Simulation summary

| crystal | space group | case | theory | remark | result |
|---|---|---|---|---|---|
| the reaction COOH* → CO2* + H* on Ru(10-15) precovered with 8.9 CO per nm² | - | 1.35 nm² cell | optB88-vdW//rev-vdW-DF2 | the same calculation in rev-vdW-DF2 missed its lab check on clean surfaces' barriers; the layer rearranges into a higher form than its reference, and a lower one may exist; the search may have missed a lower arrangement of the layer | Ea from the adsorbed reactant 1.17 eV; activation energy of the reverse reaction from the separately adsorbed products 1.22 eV; coverage-induced shift of the transition-state energy from its clean-surface value, both relative to the gas phase 0.94 eV |
| Ir(111) with no preadsorbed species | - | band of the up-and-down vibration of H bonded to three Ir (one mode per cell) at the reacting site before the step F* + H* → HF (earlier: HF dissociates at a bond to H), in-plane cell area of 1.0 nm² | r2SCAN+rVV10 | not checked against measurements | out-of-plane IR intensity per cell 0.1 km/mol |
| 4H-SiC | P63mc | P–Sc complex (P_{Si}–Sc_{Si}), polytype 4H, defect charge 0, local symmetry C1 | PBEsol at r2SCAN's lattice | - | average P–C bond length over 2 bonds to the defect P 1.778 Å |
| hydroxylated wurtzite ZnO(0001), with 5.6 bridging OH per nm² | - | surface Zn atom (bonded to 4 O, and to N of the adsorbate; 1.1 Å below the adsorbate-free surface's top heavy atom) beside the adsorbed product of the step O-H* + Sn(iPr)(NMe2)3 → O-Sn(iPr)(NMe2)2* + HNMe2, coverage 0.92 per nm² | r2SCAN on r2SCAN+rVV10 geometries | the slab has an unscreened polarization field; the product may have lower forms | Bader effective charge of zinc in the ground state 1.28 e; final-state Bader charge of Zn, including the core-hole charge 1.84 e |
| gas-phase dissociation Mo(vtms)(CO)4⁻ → Mo(vtms)(CO)3⁻ (rearranged) + CO | - | vtms: vinyltrimethylsilane | ωB97M-V//ωB97X-D3(BJ) | not checked against measurements | dissociation energy at 0 K 1.32 eV |
| HF-mediated Sc–N bond scission in the ScN model cluster Sc(OH)F(H2O)-NHSc(OH)2(H2O) in water | - | 3 additional explicit waters, etchant concentration 1 mol/L, via initial coordination of the entering group to the metal | ωB97M-V/C-PCM//B3LYP-D4 | this method missed its lab check; the change with temperature is unreliable; the metal has fewer neighbors than in many solids, so may react far more easily than its film; the metal may hold too few waters; ωB97M-V's barriers on metals are below measured ones; forms with a further bridge, which can be much lower, were left out | common logarithm of the transition-state theory (TST) rate per bond per second in 1 molar etchant at 80 °C 7.3 |
| the aqueous oxidation of the Si-H bond of Si(OSiH3)3-H (a cluster model of silicon's native oxide) by Cl2 | - | 3 further explicit waters, etchant at 1 mol/L, one-step oxidation | PBE0-D3(BJ)/SMD//B3LYP-D4 | this method missed its lab check; the change with temperature is unreliable | common logarithm of the transition-state theory (TST) rate per bond per second in 1 molar etchant at 80 °C 2.0 |
| Q³ α-cristobalite SiO2(101) surface (4.9 SiOH nm⁻²) | - | band of the Si-O stretch of O bonded to Hf and Si (mixed with the bend of OH bonded to Hf and Si; one mode per cell) at the reacting site after the step O-HfCl3* + Me2NNH2 → O-HfCl2(NHNMe2)* + HCl (earlier: HfCl4 binds at O-H and loses Cl as HCl), in-plane cell area of 1.6 nm² | rev-vdW-DF2 | not checked against measurements; the product may have lower forms | out-of-plane IR intensity per cell 440 km/mol |
| hydrolytic cleavage of the silicon–oxygen bond of the SiO2 model compound Si(OSiH3)2Cl-OSiH3 facilitated by aqueous H3PO4 | - | 3 extra explicit H2O, [etchant] = 1 M, associative pathway | LC-ωPBE-D3(BJ)/SMD//B3LYP-D4 | this method missed its lab check; the change with temperature is unreliable; a structure keeps a stray imaginary mode | common logarithm of the transition-state theory (TST) rate per bond per second in 1 molar etchant at 80 °C 1.4; common logarithm of the transition-state theory (TST) rate per bond per second in 1 molar etchant at 160 °C 1.4 |
| Si(100)-(2×1):Cl with one Cl per dimer atom | - | etch step (*Si)SiCl3 + H2O(g) → *SiH + SiCl3(OH)(g) (H2O breaking the last Si-Si back bond; once the site has reacted with 2 Cl2), simulation cell of 1.18 nm² | r2SCAN+rVV10 | includes the strain of a crowded layer | ZPE correction to the reactant adsorption energy 0.08 eV |
| gas-phase abstraction Ir(EtCp)(CO)2 + H → Ir(cyclo[C(CHCH3)CHCHCHCH])(CO)2 + H2 | - | - | PBE0-D3(BJ)//ωB97X-D3(BJ) | the same calculation in ωB97M-V missed its lab check on transition metals' reaction enthalpies | reaction enthalpy ΔHr (298 K) -61.8 kJ mol⁻¹ |
| the gas-phase dissociation Pt(CO)3(PMe3)⁻ (in loosely held pieces) → Pt(CO)3⁻ + PMe3 | - | - | ωB97M-V//ωB97X-D3(BJ) | not checked against measurements | dissociation energy at 0 K 0.35 eV |
| precursor complex in the gas-phase ligand metathesis of HfH3I with AlH3 giving HfH4 and AlH2I | - | multiplicity = 1 | PBE0-D3(BJ)//ωB97X-D3(BJ) | not checked against measurements | H − H(separated reactants) at 298 K -189.5 kJ mol⁻¹ |
| bixbyite In2O3 | - | Mg–Si complex (Mg_{In}–Si_{In}), charge +1, spin 1/2, on the In site with 6 O at a mean 2.18 Å and the In site with 6 O at a mean 2.19 Å, about C1 symmetry, nucleus: Si with 4 O at 1.66 to 1.70 Å, part of the defect, 2.81 Å from the atom with the most spin | r2SCAN on HSE06 geometries | a lower, rearranged state exists; the isotropic part lacks core polarization | isotropic hyperfine constant a(²⁹Si) 3.94 MHz; ²⁹Si dipolar hyperfine coupling T (A∥ = a_iso + 2T) -0.41 MHz |
| interstitial O near the interface of SiO2 on the polar faces of 4H-SiC | - | 0.6 Å into the amorphous SiO2 from interface 2, the C face, (000-1), of 4H-SiC against SiO2, bonded to 2 Si at charge 0, bonded to 2 Si at charge -2 | HISS | one site in one model; a metastable level in HSE06; includes a wider rearrangement of the stack; its rebonding leaves an atom further out short of a bond; the defect moves or rebonds away from this site; the same calculation in HSE06 missed its lab check | defect level (0/-1) above EV of 4H-SiC 3.38 eV |
| transition state of the gas-phase protolysis Sc(Me-amd)Cp2 + HCl → ScCp2Cl + HMe-amd | - | singlet path, step 1 of 2; HMe-amd: N,N'-dimethylacetamidine, Me-amd: N,N'-dimethylacetamidinate | ωB97X-D3(BJ) | - | absolute value of the imaginary frequency 278 1/cm; overall charge on the first reactant's atoms by Hirshfeld (stockholder) partitioning 0.21 e |
| aqueous conversion of [Ce(C4H5O6)(H2O)6]²⁺ (square antiprismatic, doublet, ligand bound by 1 alcohol OH and 1 carboxyl O, protonated at alcohol O, carboxyl O and coordinated alcohol O) to [Ce(C4H5O6)(H2O)8]²⁺ (tricapped trigonal prismatic, doublet, ligand bound by 1 carboxyl O, protonated at alcohol O ×2 and carboxyl O) | - | balanced by liquid water; ligand, in any protonation state: L-tartrate | r2SCAN-D4/SMD//B3LYP-D4 with no outer waters | not checked against measurements; Ce's f orbital was held fixed, which can move it by several kJ/mol | Gibbs energy change under standard-state conditions at 25 °C 3.3 kJ mol⁻¹ |
| Co grown on Co(0001) by thermal ALD from Co(EtCp)2 and HCOOH | - | doses: 10 Pa for 2 s then 100 Pa for 10 s, with 5 s purges | a mean-field microkinetic model on rev-vdW-DF2 (worse than guessing on published processes) | this model missed its lab check; may miss an oxide, with no Hubbard U; the model has no sink for the precursor's carbon, so any that stays limits growth; no sign that the precursor is stable; saturation is unsure, as dense layers rebuild the surface; rests on which adsorbates are assumed to crowd each other; the precursor may go on decomposing, so the real window may end far lower; the film may be impure | upper bound of the ALD temperature window, 50–400 °C scan 400 °C |
| wurtzite BeO | - | Sc atom occupying a Be lattice site | DD-RSH-CAM | - | d_min(Sc–O), q = -3 1.96 Å; distance of the Sc atom from the lattice site, charge -3 0.48 Å; d_min(Sc–O), q = -5 1.98 Å; distance of the Sc atom from the lattice site, charge -5 0.37 Å |
| the reaction SiHCl3* → SiCl3* + H* on Co/Si-terminated CoSi(100) precovered with 1.3 iPr-amd per nm² | - | 1.56 nm² cell, iPr-amd: N,N'-diisopropylacetamidinate | harmonic transition-state theory on optB88-vdW//rev-vdW-DF2 | the same calculation in rev-vdW-DF2 missed its lab check on clean surfaces' barriers; any barrier to entering the layer is left out; may be too fast, as any rise to the separated fragments isn't counted | common logarithm of the reaction probability per surface collision from the gas phase at 300 °C, layer blocking not included -2.5 |
| IrCl(CO)3* on Al/Ir-terminated IrAl(110) precovered with 5.9 Cl*/nm² | - | in-plane cell area 1.02 nm² | optB88-vdW//rev-vdW-DF2 | the same calculation in rev-vdW-DF2 missed its lab check on clean surfaces; the layer rearranges into a higher form than its reference, and a lower one may exist; an adsorbed state may be short-lived | adsorption energy ΔE_ads (exothermic negative) -2.17 eV |
| a-InGaZnO4 (low density, 5.53 g/cc) | - | O atom (bonded to 1 In, 1 Ga and 1 Zn; 1.64 Å from the defect) at interstitial H (charge +1; as a hydroxyl; nearest metals Ga at 2.3 Å, Zn at 2.3 Å, Zn at 2.7 Å, Ga at 2.8 Å and In at 3.0 Å) | r²SCAN | not checked against measurements; a learned potential made the glass; without the cell's charged background, about 0.2 eV higher per unit of positive charge; with the core hole its sign may differ | initial-state ΔBE(O 1s) vs. the O mean in the defect-free film 0.37 eV; initial-state chemical shift of the O 1s XPS binding energy from the same atom's defect-free value 0.46 eV |
| indium zinc oxide (amorphous, 1 In per 3 Zn) | - | Zn atom (bonded to 4 O; 2.75 Å from the defect) at interstitial H (charge -1; as H on metal; nearest metals In at 1.8 Å, Zn at 2.5 Å, Zn at 2.6 Å, Zn at 2.7 Å and Zn at 3.2 Å) | HSE06 on r2SCAN geometries | such values missed their lab check; a learned potential made the glass; usually not the lowest form at this charge | C_Q (e²qQ/h) of ⁶⁷Zn -22.5 MHz |
| amorphous In2O3 capped with amorphous HfO2 | - | added N atom (bonded to 1 In at 2.07 Å and 3 Hf at 2.12 to 2.23 Å; 1.6 Å into the amorphous HfO2 from the interface) at an O vacancy with 2 N in place of 2 O beside it (charge +6; 1.3 Å into the amorphous In2O3 from the interface) in a stack | PBEsol ΔSCF on HSE06 geometries | atoms' shifts narrowly missed their lab check; one small model of the interface; includes a wider rearrangement of the stack; an unsure alignment; atoms move off their sites | XPS binding energy of N 1s from the valence-band edge of amorphous In2O3, with single-line calibration to experiment 395.09 eV |